Calculated properties

Calculations on the transition state of the gas-phase silylation W((CH3)3CN)2(N(CH3)2)2 + SiH4 → W((CH3)3CN)2(N(CH3)2)(SiH3) + HN(CH3)2 (singlet pathway) with ωB97X-D3(BJ) yield a W-N distance (breaking bond) of 2.11 Å, a W-N Mayer bond order (breaking bond) of 0.66, a H-Si distance (breaking bond) of 2.00 Å, a H-Si Mayer bond order (breaking bond) of 0.55, a W-Si distance (forming bond) of 3.69 Å and a W-Si Mayer bond order (forming bond) of 0.22.
Calculations on diffusion of the pair of substitutional Zn and a vacancy on Si sites along the coincidence interface of tetragonal MoSi2(110) with Ti-terminated TiN(111) (near-coincidence 4:9 cell, rotated through 0.1°, TiN layer under 0.9% and 0.6% in-plane strain) with r2SCAN (remark: this method missed its lab check; an idealized interface; may be too low, as the bulk's cell is small) yield a segregation energy from the same defect in bulk MoSi2 (negative if bound) of -1.82 eV.
With r2SCAN+rVV10//rev-vdW-DF2, we obtain for CH3 adsorbed on Rh(111) precovered with 1.9 (MeCp) per nm² (1.57 nm² cell) (remark: the same calculation in rev-vdW-DF2 missed its lab check on clean surfaces; the slab's lower magnetic state isn't used; the clean surface's cell may differ in width) a change in adsorption energy from the clean surface (positive if weaker) of 0.23 eV.
Calculations on a Ga atom (bonded to 4 O at 1.80 to 1.92 Å) in amorphous indium gallium oxide with an atomic In:Ga ratio of 1:5 (no defects, quench #8) with r2SCAN (remark: such values missed their lab check; a learned potential made the glass) yield a quadrupole coupling C_Q of ⁷¹Ga of 19.2 MHz and a field-gradient asymmetry η of 0.70.
With HSE06 ΔSCF on r2SCAN geometries, we obtain for a substitutional molybdenum dopant (Mo_C) in cubic C in Fd-3m (charge +2, atom: C with 3 C at 1.47 to 1.62 Å and 1 Mo at 1.81 Å, 1.8 Å from the defect) (remark: such values missed their lab check; one k-point can split like atoms by about 0.3 eV) a core-level C 1s binding-energy shift (relative to the perfect crystal) of 1.25 eV.
Calculations on B1 MgO in which 2 Mg atoms are replaced by Sc and 2 O atoms by N, in 16 formula units (lowest arrangement found, stress-free, space group Fmmm, pseudocubic axes a ≤ b ≤ c, single domain at 0 K and fixed strain) with r2SCAN+rVV10 with PBEsol's Born charges and ε∞ (remark: this method missed its lab check; r2SCAN+rVV10 misses the rise in permittivity seen in real (Be,Mg)O films) yield a mean static permittivity of 12.0, a static permittivity along a of 11.4, a static permittivity along b of 12.3 and a static permittivity along c of 12.3.
Calculations on vanadium incorporated on the titanium sublattice in anatase (TiO2) (total magnetization (μB): 0 for q = +1, 1 for q = 0) with r2SCAN (remark: the carrier changes its orbital on the way; such barriers missed their lab check, and real ones can be far lower) yield a Marcus capture barrier (electron capture at charge +1) of 0.00 eV.
Calculations on the reaction SiH2Cl2* → SiH2Cl* + Cl* on Co/Si-terminated CoSi2(110) with optB88-vdW//rev-vdW-DF2 (remark: the same calculation in rev-vdW-DF2 missed its lab check; it probably has a faster way to split) yield an activation barrier from the adsorbed reactant of 0.48 eV and an energy of the transition state relative to the gas-phase reactant of -0.02 eV.
Calculations on a Ga atom (bonded to 4 O; 3.95 Å from the defect) at an O vacancy (charge 0; the missing O was bonded to 2 In and 2 Ga; nearest metals Ga at 1.5 Å, In at 1.8 Å, In at 2.2 Å, Ga at 2.5 Å and Ga at 3.7 Å) in amorphous indium gallium oxide with an atomic In:Ga ratio of 1:2 with HSE06 on r2SCAN geometries (remark: such values missed their lab check; a learned potential made the glass; the sign means little, as η is near 1) yield a quadrupole coupling C_Q of ⁷¹Ga of -25.0 MHz.
Calculations on the gas-phase reaction Ti(OH)2Br2 + H2O → Ti(OH)3Br + HBr with transition-state theory with Eckart tunneling on ωB97M-V//ωB97X-D3(BJ) (remark: this method missed its lab check on rates) yield a log10 of the reaction probability per collision (100 °C, high-pressure limit) of -7.7, a log10 of the reaction probability per collision (200 °C, high-pressure limit) of -7.0, a log10 of the reaction probability per collision (300 °C, high-pressure limit) of -6.6 and a log10 of the reaction probability per collision (400 °C, high-pressure limit) of -6.2.
With HSE06, we obtain for Ta on Al's site in wurtzite AlN in P63mc (charge +1, spin 1/2, about Cs symmetry, nucleus: Al with 4 N at 1.86 to 1.90 Å, 3.2 Å from the atom with the most spin, mean of 2 alike) a net spin on the atom (in its Voronoi cell) of 0.008 electrons, a net s spin on the atom (in its PAW sphere) of 0.002 electrons, a net p spin on the atom (in its PAW sphere) of 0.004 electrons and a net d spin on the atom (in its PAW sphere) of 0.001 electrons.
With RPBE//r2SCAN+rVV10, we obtain for the reaction Zr* + F* + CH3SH(g) → Zr(SCH3)* + HF(g) at a top Zr atom (originally bonded to 6 F; already out on the surface, 6.4 Å from its lattice site) on fluorinated m-ZrO2(-111) with 18.0 F/nm² (reconstructed surface, 1.33 nm² cell) (remark: not checked against measurements; the surface has many rebuilt forms, and lower ones may exist; the surface is metastable, as it has a lower form) a reaction energy of the ligand's uptake of 1.90 eV.
Calculations on polar orthorhombic (Pca21) ZrO2 with Y on 6.25% of the cation sites and V on 6.25% of the cation sites (stress-free, one quasi-random Zr28Y2V2O64 cell, uniform polarization reversal through the tetragonal structure) with r2SCAN+rVV10 yield a mean travel of the anions relative to the cations of 0.447 Å and an effective charge of an anion over its travel of -1.92 e.
With PBEsol, we obtain for a substitutional selenium dopant (Se_Si) in diamond cubic Si in Fd-3m (charge state q = 0) (remark: rough, as its electronic state depends on the k-points; the force constants are rough; sensitive to a small gap between the defect's levels) an on-site force constant of Se (softest direction) of 6.0 eV/Å², an on-site force constant of Se (intermediate direction) of 6.0 eV/Å² and an on-site force constant of Se (stiffest direction) of 7.5 eV/Å².
With ωB97X-D3(BJ), we obtain for the transition state of the gas-phase ligand exchange Ni(CH2CHCH2)2 + GeH4 → NiH(CH2CHCH2) + GeH3CH2CHCH2 (singlet path) a Ge-C distance (forming bond) of 2.19 Å and a Ge-C Mayer bond order (forming bond) of 0.67.
With r2SCAN+rVV10, we obtain for the etch step Cl(g) → Cl (on its neighbour Si), with none of the surface's bonds parted (the first reaction of Cl• near the Si-Si back bond of (*Ge)(*GeCl)(*Si)SiCl) on Cl-terminated Si0.5Ge0.5(100)-(2×1) surface with one Cl per dimer atom (periodic surface cell, 1.22 nm² in area) (remark: its electronic state is in doubt; one random arrangement of the alloy; the etchant has already bound at the start; the saddle may be that of another motion; without the halogen atom's spin-orbit coupling) a zero-point correction to the transition-state energy (relative to the separated reactants) of 0.01 eV.